ScHfCu4 (F-43m) by r²SCAN => formation energy from the elements -0.1 eV per atom
C10H12F6FeN4O6S2 (P-1) by r2SCAN+rVV10 => formation energy from the elements -0.7 eV per atom